First-principles data

[RPBE ΔSCF on r2SCAN+rVV10 geometries] clean RuAl(110) slab, C atom (in C2H5; bonded to 2 H and C, and to 2 Ru of the surface; one of 2 alike) of reacted GaEt3 (split into C2H5Ga (on Al and Ru) and 2 × C2H5 (on Ru)), coverage 1.00 per nm² (remark: not checked against measurements; other products may be lower): core-level C 1s binding-energy shift (relative to C bonded to 2 H, C and Ga in gaseous GaEt3, after adding the adsorbate-free surface's work function) = -0.06 eV
[PBEsol ΔSCF on r2SCAN+rVV10 geometries] amorphous SiO2 with a surface OH density of 4.1 nm⁻², C atom (in a molecule with no bond to the surface; bonded to 2 H, C and Si) of intact adsorbed Si(nPr)(OMe)3, coverage 0.69 per nm² (remark: not checked against measurements; one small patch, and a learned potential made the glass; the surface is metastable, as it has a lower form): core-level C 1s binding-energy shift (relative to C bonded to 2 H, C and Si in gaseous Si(nPr)(OMe)3) = -0.32 eV
[HSE06 ΔSCF on r2SCAN+rVV10 geometries] amorphous HfO2 with a surface OH density of 6.7 nm⁻², C atom (in C2F3O2; bonded to 2 O and C) of reacted CF3COOH (split into C2F3O2 (on Hf) and H (on O)), coverage 0.84 per nm² (remark: not checked against measurements; one small patch, and a learned potential made the glass; other products may be lower; less sure, as electrons probably drifted into a level that the hole pulls down): C 1s core-electron binding energy shift (ΔCEBE) relative to C bound to 2 O and C in an isolated CF3COOH molecule = -2.73 eV
[PBEsol ΔSCF on r2SCAN+rVV10 geometries] Ru(0001)-(2×2) with 0.25 ML of O in hcp sites, C atom (bonded to 3 H and N; one of 8 alike) of intact adsorbed Ti(NMe2)4, coverage 0.99 per nm² (remark: not checked against measurements): C 1s BE shift vs. C bonded to 3 H and N in Ti(NMe2)4(g) (adsorbate-free surface WF added) = -0.42 eV